Simulation summary

- NiPt3S4(110) surface (Pmmm), thickness t = 14.9 Å: PBE E_surf 0.61 J/m2
- AlScN2(010) surface (Pna21), thickness t = 6.8 Å: LDA (remark: doubtful: it includes the strain energy of another functional's geometry) E_surf 2.09 J/m2
- Ga(010) surface (Cmce), thickness t = 15.3 Å: r²SCAN+D3(BJ) (remark: doubtful: it includes the strain energy of another functional's geometry) E_surf 1.34 J/m2 [experimental value: Ga (Cmce): mean surface energy = 0.767 J/m² (283 to 293 K)]
- NbTaAg2O6(11-20) surface (R-3), thickness t = 5.5 Å: PBEsol E_surf 0.66 J/m2
- CrB (Cmcm), (001) surface, 5.8 Å film: WC (remark: doubtful: it includes the strain energy of another functional's geometry) E_surf 4.35 J/m2
- rutile VO2(100) surface (P42/mnm), thickness t = 6.8 Å: PBEsol E_surf 0.78 J/m2
- Zn2SiO4 (Pbam), (010) surface, 14.1 Å film: PBEsol E_surf 1.01 J/m2
- LiC(010) surface (Immm), thickness t = 9.6 Å: PBEsol E_surf 0.92 J/m2
- Sn2Mn(101) surface (I4/mcm), thickness t = 8.2 Å: CHGNet 0.3.0 (machine-learned potential) E_surf 0.42 J/m2
- Cu4Zn (I4/m), (110) surface, 12.3 Å film: PET-OMat-S (machine-learned potential) E_surf 1.69 J/m2
- VTi4N5(001) surface (Immm), thickness t = 22.2 Å: r2SCAN E_surf 2.96 J/m2
- IrO2(110) surface (P42/mnm), thickness t = 12.6 Å: r²SCAN+D3(BJ) E_surf 2.02 J/m2
- TeO2(010) surface (P212121), thickness t = 7.4 Å: PBEsol E_surf 0.36 J/m2
- zinc-blende ZnS(110) surface (F-43m), thickness t = 7.7 Å: RPBE (remark: doubtful: it includes the strain energy of another functional's geometry) E_surf 0.39 J/m2
- MoSi2-type AlAu2(001) surface, thickness t = 4.4 Å: PBE (remark: doubtful: it includes the strain energy of another functional's geometry) E_surf 0.91 J/m2
- ε-FeSi(001) surface, thickness t = 15.6 Å: PBE (remark: doubtful) E_surf 2.40 J/m2